Simulation summary

With PBEsol ΔSCF on r2SCAN+rVV10 geometries, we obtain for a surface Al atom (bonded to 3 O, and to C of the adsorbate; 0.3 Å above the adsorbate-free surface's top heavy atom) beside reacted CF2 (split into CF (on Al and O) and F (on Al)) on bare α-Al2O3(0001) (coverage 0.73 per nm²) (remark: its lab check passed, but had no case like this; its calibration, in a metal, may not carry over; other products may be lower) a core-level Al 2p3/2 binding energy (from the vacuum level of the adsorbate-free surface, calibrated to one measured line) of 78.76 eV.